According to r2SCAN+rVV10, the Ba<sub>12</sub>FeSi<sub>3</sub>S<sub>20</sub>(012) surface (Pm, no. 6) (Ba-terminated, with Ba and S beneath) has a work function φ of 4.15 eV.
At the DFT-r2SCAN level, CuMg₆O₈Zn (001) (#123) (terminated by Mg₂O₂ over CuMgO₂) shows a work function φ of 3.32 eV.
According to r2SCAN+rVV10, the Sn<sub>4</sub>Se<sub>3</sub>S<sub>2</sub>(20-1) surface (C2/m, no. 12) (terminated by half a plane of Sn, with S beneath) has a work function φ of 4.43 eV.
According to DFT-r2SCAN, the Cr<sub>3</sub>C<sub>2</sub>(001) surface (Cmcm, no. 63) (Cr-terminated, with C beneath) has a work function φ of 4.33 eV.
At the DFT-r2SCAN level, the (010) surface of Sc5Se7 (C2/m) (ending in Sc5Se7 over Sc5Se7) shows a work function φ of 4.00 eV.
At the DFT-r2SCAN level, ErRh₃Si₂ (011) (#74) (terminated by Er over 2 Rh) shows a work function φ of 4.05 eV.
At the DFT-r2SCAN level, the Sr<sub>2</sub>CaMg(100) surface (P4mm, no. 99) (SrMg-terminated, with SrCa beneath) shows a work function φ of 2.81 eV.
At the DFT-r2SCAN level, the V<sub>12</sub>CrSi<sub>3</sub>(100) surface (Pmmm, no. 47) (terminated by half a plane of V, with V<sub>4</sub>Si<sub>2</sub> beneath) shows a work function φ of 3.86 eV.
According to DFT-r2SCAN, the (011) surface of Y6GaAl2 (Immm) (ending in half a plane of Ga over YAl) has a work function φ of 3.70 eV.
According to DFT-r2SCAN, the Sc<sub>5</sub>IrIn<sub>4</sub>(100) surface (P4/mmm, no. 123) (terminated by 2 Sc (out of 5 Sc), with 4 In (out of IrIn<sub>4</sub>) and 5 Sc beneath) has a work function φ of 3.46 eV.
According to DFT-r2SCAN, the Sc<sub>2</sub>Sb(001) surface (P4/nmm, no. 129) (Sc-terminated, with Sb beneath) has a work function φ of 2.90 eV.
According to DFT-r2SCAN, the Sc<sub>3</sub>AlN<sub>2</sub>(0001) surface (P6<sub>3</sub>/mmc, no. 194) (Sc-terminated, with N beneath) has a work function φ of 4.58 eV.
At the DFT-r2SCAN level, the (10-11) surface of ScRh3Si7 (R-3c) (ending in Si over Si, RhSi and Si) shows a work function φ of 4.59 eV.
At the DFT-r2SCAN level, the B2 IrGa(100) surface (terminated by half a plane of Ga, with Ir beneath) shows a work function φ of 4.41 eV.
According to DFT-r2SCAN, the (001) surface of Zr6ON2 (Pnnm) (ending in Zr2O over Zr2N) has a work function φ of 2.98 eV.
According to DFT-r2SCAN, the Sr<sub>3</sub>Ga<sub>4</sub>(013) surface (Immm, no. 71) (terminated by half a plane of Sr, with Ga beneath) has a work function φ of 3.12 eV.
At the DFT-r2SCAN level, the LaMg<sub>2</sub>Al<sub>9</sub>(0001) surface (R-3m, no. 166) (terminated by 3 Al, with LaAl<sub>2</sub> beneath) shows a work function φ of 4.14 eV.
According to DFT-r2SCAN, the Ta<sub>5</sub>S<sub>8</sub>(10-10) surface (P6<sub>3</sub>/mmc, no. 194) (terminated by half a plane of Ta, with 2 S beneath) has a work function φ of 4.10 eV.
At the DFT-r2SCAN level, the Th<sub>2</sub>Au(110) surface (I4/mcm, no. 140) (Th-terminated, with 2 Au beneath) shows a work function φ of 3.19 eV.
According to DFT-r2SCAN, the NiSi<sub>3</sub>P<sub>4</sub>(110) surface (I-42m, no. 121) (NiSiP<sub>2</sub>-terminated, with Si<sub>2</sub>P<sub>2</sub> beneath) has a work function φ of 5.05 eV.
At the DFT-r2SCAN level, the Sr<sub>3</sub>Ir<sub>4</sub>Sn<sub>4</sub>(110) surface (I-43m, no. 217) (Ir-terminated, with Sn beneath) shows a work function φ of 3.81 eV.
At the DFT-r2SCAN level, the AgMn<sub>3</sub>Cr<sub>8</sub>S<sub>16</sub>(10-11) surface (R3m, no. 160) (terminated by S (out of 3 S), with Cr, 3 S, S and Mn beneath) shows a work function φ of 5.85 eV.
At the DFT-r2SCAN level, the Nb<sub>9</sub>PdAs<sub>7</sub>(11-20) surface (P-6, no. 174) (Nb-terminated, with 2 As (out of 3 As), Nb, 2 Nb and As beneath) shows a work function φ of 4.32 eV.
According to DFT-r2SCAN, the (301) surface of Ag8In (I4/mmm) (ending in Ag8In over Ag8In) has a work function φ of 4.45 eV.
At the DFT-r2SCAN level, the (100) surface of Ba2BiIr3O12 (C2/m) (ending in BaO3 (out of BaO5) over BiIr) shows a work function φ of 4.58 eV.
According to DFT-r2SCAN, the Pt<sub>5</sub>GaP(100) surface (P4/mmm, no. 123) (Pt<sub>3</sub>P-terminated, with Pt<sub>2</sub>Ga beneath) has a work function φ of 5.39 eV.
According to DFT-r2SCAN, the Sc<sub>2</sub>Si<sub>9</sub>B<sub>36</sub>C(20-1) surface (Cm, no. 8) (Si<sub>3</sub>B<sub>3</sub>C-terminated, with Si beneath) has a work function φ of 4.34 eV.
At the DFT-r2SCAN level, the Sc<sub>3</sub>GaC(111) surface (Pm-3m, no. 221) (terminated by half a plane of C, with Sc<sub>3</sub>Ga beneath) shows a work function φ of 4.31 eV.
At the DFT-r2SCAN level, the VP<sub>2</sub>(100) surface (C2/m, no. 12) (P-terminated, with P and V beneath) shows a work function φ of 4.76 eV.
According to DFT-r2SCAN, the (010) surface of YRu2RhB2 (Cmmm) (ending in B over 2 Ru) has a work function φ of 5.40 eV.
According to DFT-r2SCAN, the (010) surface of RhSb2 (P21/c) (ending in Sb over Rh) has a work function φ of 4.68 eV.
According to DFT-r2SCAN, the W<sub>2</sub>B(101) surface (I4/mcm, no. 140) (W-terminated, with B beneath) has a work function φ of 4.37 eV.